First-principles data

Task: estimate the optB88-vdW on rev-vdW-DF2 geometries result for an ordered monolayer of the alkyne C8H6 (R-C≡CH → RCC* + ½ H2, R = phenyl) on clean Pt(111) (molecules packed at 4.28 per nm², 2 to a cell) (remark: not checked against measurements; noisy by about 0.05 eV).
Answer: φ (uncoated substrate) 5.98 eV